a-In-Ga-Zn-O (In:Ga:Zn = 2:1:3) containing an H_i defect | HSE06 (relaxed in HSE06) (remark: a learned potential made the glass; probably too shallow; leaves out levels buried in the valence band) | inter-site standard deviation of the occupied Kohn-Sham eigenvalue of H, charge -1 0.19 eV